Relaxed structures from a DFT study of Sn on Si's site next to Zn on Si's site in Si (Fd-3m)

They can include metastable forms and reference structures, such as a clean host or a free molecule. Learned potentials proposed many of the starting structures, and made any amorphous part.

A periodic cell (Si510SnZn, charge -2), relaxed in r2SCAN:
512
Lattice="21.777 0 0 0 0 21.777 0 -21.777 0" pbc="T T T"
Si 2.722 -19.054 0
Si 8.166 -19.055 0
Si 13.611 -19.055 -0.001
Si 19.056 -19.056 0
Si 0.001 -16.333 0
Si 5.445 -16.333 0
Si 10.888 -16.332 0
Si 16.332 -16.332 -0.002
Si 2.726 -13.61 0.003
Si 8.166 -13.61 -0.001
Si 19.054 -13.609 -0.002
Si -0.001 -10.887 -0.001
Si 5.441 -10.887 0.002
Si 10.889 -10.888 -0.002
Si 2.721 -8.166 -0.001
Si 8.165 -8.164 0
Si 13.611 -8.166 -0.002
Si 19.056 -8.165 0
Si 0 -5.444 -0.001
Si 5.444 -5.444 0
Si 10.887 -5.443 0
Si 16.334 -5.444 -0.001
Si 2.722 -2.722 0
Si 8.166 -2.722 0
Si 13.61 -2.718 0.003
Si 19.055 -2.723 -0.001
Si 0 0 0
Si 5.444 0 0
Si 10.888 0.001 0
Si 16.334 -0.003 0.002
Si 1.361 -20.416 1.361
Si 6.805 -20.416 1.361
Si 12.249 -20.416 1.36
Si 17.695 -20.417 1.36
Si 4.084 -17.694 1.361
Si 9.527 -17.694 1.36
Si 14.972 -17.693 1.36
Si 20.417 -17.695 1.361
Si 1.364 -14.972 1.359
Si 6.805 -14.972 1.36
Si 12.25 -14.971 1.36
Si 17.694 -14.971 1.36
Si 4.081 -12.248 1.36
Si 9.527 -12.249 1.36
Si 14.972 -12.249 1.36
Si 20.416 -12.249 1.36
Si 1.36 -9.526 1.361
Si 6.804 -9.525 1.36
Si 12.25 -9.527 1.36
Si 17.694 -9.527 1.359
Si 4.082 -6.805 1.361
Si 9.526 -6.803 1.361
Si 14.972 -6.805 1.36
Si 20.416 -6.805 1.361
Si 1.36 -4.083 1.36
Si 6.805 -4.083 1.361
Si 12.248 -4.08 1.359
Si 17.694 -4.084 1.361
Si 4.083 -1.361 1.361
Si 9.527 -1.36 1.361
Si 14.973 -1.362 1.36
Si 20.416 -1.362 1.361
Si 0 -19.055 2.723
Si 5.445 -19.054 2.723
Si 10.888 -19.054 2.721
Si 16.334 -19.056 2.719
Si 2.722 -16.333 2.722
Si 8.167 -16.333 2.721
Si 13.611 -16.332 2.722
Si 19.057 -16.333 2.719
Si 0.006 -13.61 2.716
Si 5.437 -13.611 2.715
Si 10.889 -13.609 2.722
Si 16.333 -13.61 2.723
Si 2.724 -10.887 2.719
Si 8.164 -10.887 2.719
Si 13.611 -10.887 2.723
Si 19.054 -10.888 2.722
Si -0.001 -8.166 2.722
Si 5.444 -8.165 2.722
Si 10.887 -8.164 2.719
Si 16.333 -8.167 2.722
Si 2.721 -5.444 2.722
Si 8.166 -5.443 2.723
Si 13.611 -5.438 2.716
Si 19.055 -5.445 2.722
Si 0 -2.722 2.722
Si 5.444 -2.721 2.722
Si 10.888 -2.721 2.722
Si 16.334 -2.72 2.719
Si 2.722 0 2.722
Si 8.166 0.001 2.723
Si 13.61 -0.006 2.715
Si 19.056 0 2.722
Si 4.084 -20.416 4.083
Si 9.528 -20.415 4.084
Si 14.973 -20.429 4.07
Si 20.416 -20.415 4.084
Si 1.361 -17.694 4.083
Si 6.806 -17.693 4.084
Si 12.249 -17.695 4.082
Si 17.694 -17.694 4.081
Si 4.083 -14.972 4.083
Si 9.526 -14.972 4.082
Si 14.972 -14.971 4.085
Si 20.424 -14.972 4.074
Si 1.366 -12.249 4.077
Si 6.792 -12.248 4.07
Si 12.25 -12.249 4.085
Si 17.694 -12.248 4.085
Si 4.081 -9.525 4.082
Si 9.527 -9.527 4.081
Si 14.973 -9.527 4.085
Si 20.416 -9.527 4.083
Si 1.36 -6.805 4.083
Si 6.805 -6.805 4.084
Si 12.249 -6.796 4.074
Si 17.694 -6.805 4.083
Si 4.083 -4.083 4.083
Si 9.527 -4.082 4.083
Si 14.972 -4.077 4.077
Si 20.416 -4.084 4.083
Si 1.361 -1.361 4.083
Si 6.805 -1.36 4.083
Si 12.249 -1.361 4.083
Si 17.695 -1.362 4.082
Si 2.722 -19.055 5.444
Si 8.168 -19.052 5.446
Si 13.612 -19.075 5.424
Si 19.055 -19.054 5.445
Si 0.001 -16.333 5.443
Si 5.443 -16.333 5.445
Si 10.892 -16.329 5.446
Si 16.336 -16.334 5.443
Si 2.722 -13.61 5.444
Si 8.146 -13.609 5.424
Si 13.613 -13.608 5.447
Si 19.07 -13.611 5.431
Si 0.009 -10.888 5.436
Si 5.441 -10.887 5.442
Si 10.886 -10.885 5.443
Si 2.722 -8.165 5.443
Si 8.167 -8.166 5.445
Si 13.61 -8.15 5.431
Si 19.052 -8.169 5.446
Si -0.002 -5.445 5.445
Si 5.444 -5.443 5.444
Si 10.888 -5.443 5.443
Si 16.333 -5.435 5.436
Si 2.722 -2.722 5.444
Si 8.165 -2.721 5.444
Si 13.61 -2.722 5.444
Si 19.056 -2.722 5.443
Si 0 0.001 5.444
Si 5.445 0.001 5.445
Si 10.888 0 5.445
Si 16.334 -0.002 5.442
Si 16.33 -10.89 5.451
Si 1.361 -20.416 6.805
Si 6.806 -20.415 6.806
Si 12.249 -20.417 6.804
Si 17.694 -20.418 6.805
Si 4.082 -17.694 6.805
Si 9.53 -17.691 6.808
Si 14.968 -17.721 6.778
Si 20.416 -17.692 6.807
Si 1.36 -14.971 6.807
Si 6.804 -14.972 6.804
Si 12.252 -14.969 6.809
Si 17.71 -14.965 6.789
Si 9.499 -12.252 6.778
Si 14.97 -12.251 6.816
Si 4.082 -12.249 6.806
Si 20.428 -12.245 6.794
Si 1.362 -9.525 6.804
Si 6.803 -9.527 6.805
Si 12.255 -9.511 6.789
Si 17.693 -9.527 6.811
Si 4.082 -6.804 6.804
Si 9.529 -6.805 6.807
Si 14.976 -6.793 6.794
Si 20.414 -6.807 6.807
Si 1.36 -4.084 6.805
Si 6.805 -4.082 6.805
Si 12.25 -4.084 6.807
Si 17.695 -4.082 6.804
Si 4.083 -1.36 6.805
Si 9.526 -1.362 6.805
Si 14.972 -1.362 6.806
Si 20.417 -1.362 6.804
Si 13.624 -16.364 8.134
Si 10.857 -13.597 8.134
Si 0.001 -19.055 8.166
Si 5.444 -19.054 8.166
Si 10.892 -19.052 8.17
Si 16.336 -19.055 8.165
Si 2.722 -16.333 8.166
Si 8.169 -16.328 8.17
Si 19.056 -16.331 8.167
Si 5.444 -13.609 8.167
Si 16.361 -13.613 8.154
Si 21.774 -13.611 8.167
Si 2.72 -10.889 8.167
Si 8.165 -10.885 8.165
Si 13.607 -10.859 8.154
Si 19.064 -10.899 8.157
Si -0.001 -8.168 8.168
Si 5.441 -8.164 8.165
Si 10.889 -8.165 8.167
Si 16.322 -8.157 8.157
Si 2.722 -5.444 8.166
Si 8.165 -5.442 8.166
Si 13.609 -5.447 8.167
Si 19.052 -5.445 8.168
Si 0 -2.722 8.166
Si 5.444 -2.721 8.166
Si 10.888 -2.721 8.166
Si 16.332 -2.724 8.167
Si 2.722 0.001 8.166
Si 8.167 0 8.166
Si 13.611 0.001 8.167
Si 19.056 -0.003 8.165
Si 15.038 -15.056 9.443
Si 12.165 -12.183 9.443
Si 4.083 -20.416 9.527
Si 9.526 -20.416 9.527
Si 14.972 -20.414 9.528
Si 20.424 -20.425 9.527
Si 1.36 -17.692 9.528
Si 6.804 -17.694 9.527
Si 12.252 -17.689 9.53
Si 17.71 -17.71 9.534
Si 4.083 -14.971 9.528
Si 9.532 -14.969 9.53
Si 20.408 -14.965 9.535
Si 1.357 -12.248 9.529
Si 6.807 -12.249 9.528
Si 17.695 -12.224 9.526
Si 4.082 -9.527 9.528
Si 9.511 -9.511 9.534
Si 14.997 -9.526 9.526
Si 20.411 -9.525 9.527
Si 1.361 -6.804 9.527
Si 6.795 -6.796 9.527
Si 12.256 -6.813 9.535
Si 17.696 -6.809 9.527
Si 4.08 -4.08 9.527
Si 9.528 -4.083 9.528
Si 14.972 -4.087 9.529
Si 20.417 -4.083 9.527
Si 1.364 -1.363 9.527
Si 6.805 -1.361 9.527
Si 12.25 -1.361 9.528
Si 17.694 -1.362 9.528
Si 2.722 -19.055 10.888
Si 8.146 -19.074 10.89
Si 13.613 -19.051 10.891
Si 19.071 -19.068 10.888
Si 10.857 -16.363 10.901
Si 5.445 -16.332 10.889
Si 16.362 -16.345 10.885
Si 21.774 -16.332 10.888
Si 2.72 -13.61 10.889
Si 8.17 -13.607 10.891
Si 19.037 -13.608 10.891
Si 5.445 -10.887 10.889
Si 10.876 -10.859 10.885
Si 16.358 -10.863 10.881
Si 21.769 -10.89 10.89
Si 2.72 -8.167 10.889
Si 13.612 -8.184 10.891
Si 8.153 -8.15 10.888
Si 19.08 -8.141 10.9
Si 16.331 -5.451 10.89
Si 0.014 -5.43 10.89
Si 5.438 -5.438 10.889
Si 10.888 -5.447 10.888
Si 2.725 -2.719 10.889
Si 8.166 -2.722 10.888
Si 13.611 -2.724 10.889
Si 19.054 -2.724 10.889
Si 0.006 -0.006 10.889
Si 5.437 -0.006 10.888
Si 10.889 0.001 10.889
Si 16.333 0.001 10.889
Sn 13.685 -13.536 10.96
Si 12.25 -20.413 12.25
Si 4.083 -17.693 12.25
Si 9.5 -17.72 12.246
Si 14.971 -17.682 12.248
Si 6.807 -14.971 12.25
Si 9.538 -12.25 12.248
Si 4.082 -12.249 12.25
Si 1.356 -9.528 12.249
Si 17.71 -9.51 12.214
Si 4.081 -6.805 12.25
Si 20.436 -6.785 12.247
Si 1.369 -4.075 12.25
Si 17.692 -4.087 12.249
Si 4.081 -1.362 12.25
Si 9.527 -1.361 12.25
Si 14.972 -1.361 12.25
Si 20.416 -1.362 12.25
Si 1.367 -20.422 12.25
Si 6.792 -20.429 12.25
Si 17.694 -20.414 12.251
Si 20.429 -17.706 12.254
Si 12.166 -15.055 12.315
Si 1.357 -14.971 12.251
Si 17.696 -14.973 12.276
Si 20.403 -12.249 12.25
Si 6.806 -9.526 12.251
Si 12.247 -9.525 12.276
Si 9.515 -6.792 12.254
Si 14.971 -6.817 12.25
Si 6.799 -4.077 12.25
Si 12.25 -4.087 12.251
Zn 15.135 -12.085 12.417
Si 0.01 -19.063 13.611
Si 5.442 -19.056 13.612
Si 10.887 -19.054 13.613
Si 16.331 -19.048 13.608
Si 2.721 -16.332 13.61
Si 8.166 -16.333 13.613
Si 13.609 -16.344 13.639
Si 19.065 -16.343 13.601
Si 5.445 -13.61 13.611
Si 10.877 -13.612 13.639
Si 16.362 -13.618 13.638
Si 21.77 -13.609 13.609
Si 2.719 -10.888 13.611
Si 8.173 -10.89 13.608
Si 13.603 -10.859 13.638
Si 19.032 -10.893 13.607
Si 5.444 -8.166 13.611
Si 10.878 -8.155 13.601
Si 16.328 -8.189 13.607
Si 21.773 -8.167 13.612
Si 13.612 -5.451 13.609
Si 2.721 -5.444 13.611
Si 8.158 -5.434 13.611
Si 19.054 -5.447 13.612
Si -0.001 -2.723 13.611
Si 5.441 -2.72 13.612
Si 10.889 -2.723 13.61
Si 16.333 -2.725 13.611
Si 2.724 -0.003 13.612
Si 8.165 -0.002 13.612
Si 13.611 0.001 13.611
Si 19.054 0 13.611
Si 4.082 -20.417 14.973
Si 9.528 -20.417 14.972
Si 14.973 -20.414 14.972
Si 20.416 -20.416 14.973
Si 1.363 -17.695 14.974
Si 6.804 -17.693 14.972
Si 12.256 -17.708 14.987
Si 17.694 -17.689 14.972
Si 4.082 -14.971 14.972
Si 9.513 -14.964 14.987
Si 14.999 -14.972 14.973
Si 20.413 -14.973 14.975
Si 1.357 -12.25 14.971
Si 17.713 -12.286 14.991
Si 6.807 -12.248 14.972
Si 12.249 -12.222 14.973
Si 4.081 -9.527 14.972
Si 9.532 -9.527 14.972
Si 14.935 -9.508 14.991
Si 20.405 -9.537 14.962
Si 1.359 -6.807 14.971
Si 6.804 -6.804 14.973
Si 12.248 -6.808 14.975
Si 17.684 -6.816 14.962
Si 4.082 -4.084 14.972
Si 9.526 -4.081 14.974
Si 14.97 -4.087 14.971
Si 20.413 -4.085 14.971
Si 1.36 -1.362 14.972
Si 6.804 -1.361 14.973
Si 12.25 -1.361 14.972
Si 17.694 -1.363 14.972
Si 2.722 -19.056 16.334
Si 8.167 -19.053 16.332
Si 13.611 -19.067 16.348
Si 19.053 -19.053 16.33
Si 0 -16.331 16.331
Si 5.442 -16.333 16.334
Si 10.89 -16.33 16.333
Si 16.323 -16.342 16.342
Si 2.72 -13.609 16.332
Si 8.154 -13.61 16.348
Si 13.614 -13.607 16.314
Si 5.444 -10.888 16.332
Si 10.879 -10.898 16.342
Si 16.329 -10.892 16.31
Si 21.774 -10.887 16.332
Si 2.722 -8.165 16.334
Si 8.168 -8.168 16.33
Si 19.049 -8.171 16.327
Si 5.443 -5.444 16.333
Si 10.89 -5.444 16.331
Si 16.334 -5.447 16.332
Si 21.775 -5.446 16.332
Si 2.721 -2.723 16.333
Si 8.165 -2.721 16.334
Si 13.611 -2.723 16.332
Si 19.056 -2.722 16.334
Si 0 0 16.333
Si 5.444 0.001 16.333
Si 10.888 -0.002 16.334
Si 16.333 0 16.332
Si 19.082 -13.6 16.359
Si 13.621 -8.139 16.359
Si 1.36 -20.416 17.694
Si 6.806 -20.415 17.693
Si 12.249 -20.425 17.702
Si 17.695 -20.416 17.694
Si 4.083 -17.695 17.695
Si 9.529 -17.691 17.693
Si 14.977 -17.705 17.706
Si 20.415 -17.693 17.693
Si 1.362 -14.972 17.695
Si 6.796 -14.971 17.702
Si 12.257 -14.964 17.685
Si 17.697 -14.972 17.69
Si 20.437 -12.252 17.716
Si 4.082 -12.249 17.694
Si 9.515 -12.244 17.706
Si 14.972 -12.249 17.682
Si 1.359 -9.527 17.692
Si 6.805 -9.526 17.694
Si 12.248 -9.524 17.69
Si 17.684 -9.537 17.683
Si 4.082 -6.804 17.694
Si 9.528 -6.806 17.693
Si 14.969 -6.783 17.716
Si 20.411 -6.81 17.689
Si 1.359 -4.085 17.693
Si 6.805 -4.084 17.694
Si 12.248 -4.082 17.695
Si 17.693 -4.084 17.692
Si 4.082 -1.361 17.694
Si 9.526 -1.361 17.695
Si 14.972 -1.362 17.694
Si 20.416 -1.361 17.694
Si 16.332 -13.609 19.047
Si 13.612 -10.889 19.047
Si -0.001 -19.054 19.054
Si 5.445 -19.055 19.055
Si 10.888 -19.055 19.056
Si 16.333 -19.063 19.064
Si 2.722 -16.333 19.055
Si 8.166 -16.332 19.056
Si 13.61 -16.332 19.051
Si 19.053 -16.331 19.055
Si 0.015 -13.61 19.07
Si 5.438 -13.61 19.06
Si 10.889 -13.611 19.051
Si 2.721 -10.887 19.054
Si 8.158 -10.888 19.064
Si 19.054 -10.887 19.052
Si 5.444 -8.165 19.054
Si 10.89 -8.168 19.055
Si 16.334 -8.166 19.052
Si 21.775 -8.166 19.053
Si 2.721 -5.444 19.055
Si 8.167 -5.445 19.054
Si 13.611 -5.429 19.07
Si 19.054 -5.446 19.053
Si 0 -2.723 19.055
Si 5.444 -2.722 19.055
Si 10.888 -2.721 19.055
Si 16.334 -2.722 19.054
Si 2.722 0 19.055
Si 8.166 0.001 19.055
Si 13.611 -0.005 19.06
Si 19.055 0 19.054
Si 4.083 -20.416 20.416
Si 9.527 -20.415 20.416
Si 14.972 -20.421 20.421
Si 20.416 -20.416 20.415
Si 1.361 -17.694 20.415
Si 6.806 -17.694 20.416
Si 12.251 -17.692 20.415
Si 17.696 -17.695 20.418
Si 4.081 -14.972 20.419
Si 9.529 -14.97 20.415
Si 14.973 -14.97 20.412
Si 20.417 -14.972 20.417
Si 17.693 -12.25 20.412
Si 1.369 -12.249 20.425
Si 6.799 -12.248 20.422
Si 12.25 -12.248 20.412
Si 4.082 -9.526 20.415
Si 9.526 -9.525 20.418
Si 14.971 -9.528 20.412
Si 20.413 -9.527 20.415
Si 1.359 -6.806 20.414
Si 6.805 -6.804 20.415
Si 12.248 -6.803 20.417
Si 17.693 -6.807 20.415
Si 4.082 -4.083 20.416
Si 9.526 -4.083 20.415
Si 14.972 -4.074 20.425
Si 20.415 -4.085 20.414
Si 1.361 -1.362 20.416
Si 6.805 -1.361 20.416
Si 12.248 -1.363 20.418
Si 17.694 -1.362 20.415
Si 13.611 -13.61 21.774
Si 16.333 -10.888 21.774
